Calculated properties

compound & symmetry & theory & result \\
\hline
Ti$_{3}$Ga$_{5}$ intermetallic & Cmcm & DFT (r2SCAN) & interband ε2 (3 eV) 13; interband ε2 (5 eV) 19 \\
MoGa & P4/nmm & DFT (r2SCAN) & interband ε2 (0.5 eV) 17; interband ε2 (0.75 eV) 17; interband ε2 (1 eV) 13; interband ε2 (1.25 eV) 12; interband ε2 (1.5 eV) 18; interband ε2 (2 eV) 22 \\
strontium gold arsenide Sr$_{3}$Au$_{2}$As$_{4}$ & C2/m & r2SCAN+rVV10 & interband ε2 (3 eV) 11; interband ε2 (5 eV) 5.8 \\
Ta$_{5}$Nb$_{4}$Au intermetallic & P4/mmm & DFT (r2SCAN) & interband ε2 (0.5 eV) 131; interband ε2 (0.75 eV) 73; interband ε2 (1 eV) 42; interband ε2 (1.25 eV) 35; interband ε2 (1.5 eV) 23; interband ε2 (2 eV) 14 \\
Ti$_{2}$Cu$_{3}$ intermetallic & P4/nmm & DFT (r2SCAN) & interband ε2 (0.5 eV) 30; interband ε2 (0.75 eV) 25; interband ε2 (1 eV) 31; interband ε2 (1.25 eV) 28; interband ε2 (1.5 eV) 33; interband ε2 (2 eV) 24 \\
Mg$_{3}$Au$_{2}$Ga intermetallic & P4/mmm & DFT (r2SCAN) & interband ε2 (0.5 eV) 99; interband ε2 (0.75 eV) 52; interband ε2 (1 eV) 57; interband ε2 (1.25 eV) 35; interband ε2 (1.5 eV) 20; interband ε2 (2 eV) 7.6 \\
MgHfNiRh & F-43m & DFT (r2SCAN) & interband ε2 (0.5 eV) 65; interband ε2 (0.75 eV) 43; interband ε2 (1 eV) 18; interband ε2 (1.25 eV) 12; interband ε2 (1.5 eV) 8.7; interband ε2 (2 eV) 8.3 \\
Bi$_{3}$GeLa$_{8}$Te$_{4}$ & R-3m & r2SCAN+rVV10 & interband ε2 (3 eV) 9.0; interband ε2 (5 eV) 9.8 \\
AgZnIn$_{4}$ intermetallic & P4/mmm & DFT (r2SCAN) & interband ε2 (3 eV) 7.0; interband ε2 (5 eV) 2.1 \\
YZn$_{4}$Ga$_{2}$ intermetallic & Cmmm & DFT (r2SCAN) & interband ε2 (0.5 eV) 34; interband ε2 (0.75 eV) 35; interband ε2 (1 eV) 33; interband ε2 (1.25 eV) 30; interband ε2 (1.5 eV) 25; interband ε2 (2 eV) 30 \\
YScMgIn & F-43m & DFT (r2SCAN) & interband ε2 (0.5 eV) 9.7; interband ε2 (0.75 eV) 42; interband ε2 (1 eV) 26; interband ε2 (1.25 eV) 31; interband ε2 (1.5 eV) 27; interband ε2 (2 eV) 19 \\
ordered Sc$_{3.5}$Ga$_{1.5}$N & Cmmm & DFT (r2SCAN) & interband ε2 (3 eV) 15; interband ε2 (5 eV) 9.9 \\
scandium zinc germanide Sc$_{2}$Zn$_{2}$Ge$_{3}$ & C2/m & DFT (r2SCAN) & interband ε2 (0.5 eV) 43; interband ε2 (0.75 eV) 21; interband ε2 (1 eV) 23; interband ε2 (1.25 eV) 28; interband ε2 (1.5 eV) 25; interband ε2 (2 eV) 21 \\
ScPd$_{6}$Al intermetallic & P4/mmm & DFT (r2SCAN) & interband ε2 (3 eV) 14; interband ε2 (5 eV) 6.6 \\
Zr$_{5}$Ru$_{6}$Sn intermetallic & Immm & DFT (r2SCAN) & interband ε2 (0.5 eV) 28; interband ε2 (0.75 eV) 29; interband ε2 (1 eV) 33; interband ε2 (1.25 eV) 31; interband ε2 (1.5 eV) 30; interband ε2 (2 eV) 23 \\
CaYIr$_{2}$Al intermetallic & Imm2 & DFT (r2SCAN) & interband ε2 (0.5 eV) 31; interband ε2 (0.75 eV) 44; interband ε2 (1 eV) 28; interband ε2 (1.25 eV) 19; interband ε2 (1.5 eV) 19; interband ε2 (2 eV) 14 \\
Ba2Mg6ZnIn & R-3m & DFT (r2SCAN) & interband ε2 (3 eV) 8.4; interband ε2 (5 eV) 2.1 \\
Pd5Sb & C2/m & DFT (r2SCAN) & interband ε2 (3 eV) 9.8; interband ε2 (5 eV) 6.1 \\
lanthanum palladium silicide La$_{2}$Pd$_{3}$Si$_{5}$ & Ibam & DFT (r2SCAN) & interband ε2 (0.5 eV) 68; interband ε2 (0.75 eV) 48; interband ε2 (1 eV) 32; interband ε2 (1.25 eV) 21; interband ε2 (1.5 eV) 20; interband ε2 (2 eV) 18 \\
CuGaAl4 & I41/amd & DFT (r2SCAN) & interband ε2 (0.5 eV) 23; interband ε2 (0.75 eV) 29; interband ε2 (1 eV) 12; interband ε2 (1.25 eV) 15; interband ε2 (1.5 eV) 20; interband ε2 (2 eV) 22 \\
YAgAl$_{3}$ intermetallic & I4mm & DFT (r2SCAN) & interband ε2 (3 eV) 22; interband ε2 (5 eV) 6.0 \\
titanium rhodium selenide Ti$_{6}$RhSe$_{2}$ & P-62m & DFT (r2SCAN) & interband ε2 (3 eV) 17; interband ε2 (5 eV) 6.9 \\
MnCuZn$_{4}$ intermetallic & P4/mmm & DFT (r2SCAN) & interband ε2 (3 eV) 17; interband ε2 (5 eV) 5.8 \\
zirconium iridium aluminum boride Zr$_{2}$Ir$_{5}$AlB$_{2}$ & P4/mbm & DFT (r2SCAN) & interband ε2 (3 eV) 18; interband ε2 (5 eV) 12 \\
P$_{3}$S$_{4}$Sc$_{8}$ & C2/m & DFT (r2SCAN) & interband ε2 (0.5 eV) 49; interband ε2 (0.75 eV) 37; interband ε2 (1 eV) 23; interband ε2 (1.25 eV) 17; interband ε2 (1.5 eV) 10; interband ε2 (2 eV) 6.1 \\
lanthanum platinum antimonide La$_{2}$Pt$_{3}$Sb & Fmmm & DFT (r2SCAN) & interband ε2 (3 eV) 13; interband ε2 (5 eV) 8.9 \\
Cu$_{2}$Au$_{2}$Bi intermetallic & P4/mbm & DFT (r2SCAN) & interband ε2 (3 eV) 13; interband ε2 (5 eV) 6.2 \\
LaScPt intermetallic & P4/nmm & DFT (r2SCAN) & interband ε2 (0.5 eV) 48; interband ε2 (0.75 eV) 17; interband ε2 (1 eV) 15; interband ε2 (1.25 eV) 18; interband ε2 (1.5 eV) 19; interband ε2 (2 eV) 19 \\
BaNi$_{5}$Ga$_{3}$ intermetallic & Cmcm & DFT (r2SCAN) & interband ε2 (3 eV) 9.1; interband ε2 (5 eV) 5.6 \\
AsNOU$_{2}$ & P3m1 & DFT (r2SCAN) & interband ε2 (0.5 eV) 31; interband ε2 (0.75 eV) 26; interband ε2 (1 eV) 13; interband ε2 (1.25 eV) 8.1; interband ε2 (1.5 eV) 6.6; interband ε2 (2 eV) 8.2 \\
magnesium iron phosphide MgFe$_{2}$P$_{2}$ & I4/mmm & DFT (r2SCAN) & interband ε2 (3 eV) 9.4; interband ε2 (5 eV) 12 \\
Ba2Au3Sn4Bi & P-4m2 & DFT (r2SCAN) & interband ε2 (3 eV) 12; interband ε2 (5 eV) 5.9 \\